Computed values

Crystal	Case	Method	Remark	Br 3d5/2 BE (vs. E<sub>vac</sub> of the adsorbate-free surface, one-point calibration to experiment) [eV]
amorphous Al<sub>2</sub>O<sub>3</sub> surface at a coverage of 7.2 OH per nm²	Br atom (bonded to Si; Br-Si 2.40 Å; one of 2 alike) of intact adsorbed SiBr4, at a coverage of 0.90/nm²	PBEsol ΔSCF on r2SCAN+rVV10 geometries	its lab check passed, but had no case like this; one small patch, and a learned potential made the glass; the surface is metastable, as it has a lower form; at best metastable, as a reacted form is lower	73.88